Calculated properties

Formula  Symmetry  Method  Cr spin moment [Bohr magnetons]
Cr5Ge3  I4/mcm  LDA  0.00